D022 VAl3 in I4/mmm, Ru substituting for Al (site 2 of 2), 1 in 27 / rMS-RPBEl (remark: doubtful: it includes the strain energy of another functional's geometry) / ΔE_sub 0.59 eV
WMo7N4 in Pmm2, neutral W-on-Mo antisite (site 7 of 7), 24-atom cell, from the pure elements / PBEsol / defect formation energy 0.35 eV
Ta2NbGa2 (100) surface in P4/mbm, no. 127, 3.4 Å thin film / PBEsol / electron work function 4.47 eV
CaAg2S2 (11-20) surface in P-3m1, no. 164, 10.3 Å thin film / TM / ionization energy 4.77 eV